First-principles data

Calculations on tetragonal La₂PdAgSb₄ (P4̄m2) with r2SCAN+rVV10 yield a nearest neighbours (Ag–Sb) of 2.76 Å, a nearest neighbours (Pd–Sb) of 2.76 Å, a nearest neighbours (Sb–Sb) of 3.15 Å and a nearest neighbours (La–Sb) of 3.30 Å.
With r²SCAN, we obtain for monoclinic K₃Na₂ReO₆ (C2/m) a field gradient Vzz (Na) of 1.13 ×10²¹ V/m², a field gradient's asymmetry (Na) of 0.18, a quadrupole coupling size (Na) of 2.84 MHz, a highest NQR line (Na) of 1.43 MHz, a field gradient Vzz (Re) of 1.82 ×10²¹ V/m² and a field gradient's asymmetry (Re) of 0.11.
Calculations on hexagonal ordered BaMg₁.₅Cd₀.₅ (P6₃/mmc) with r²SCAN yield an interband ε2 (3 eV) of 7.2 and an interband ε2 (5 eV) of 2.2.
Calculations on tetragonal ScMgZr₂ (P4mm) with r²SCAN yield an absorption of a small sphere in water (400 to 700 nm) of 17 μm²/μm³ and an absorption of a small sphere in water (700 to 1350 nm) of 4.4 μm²/μm³.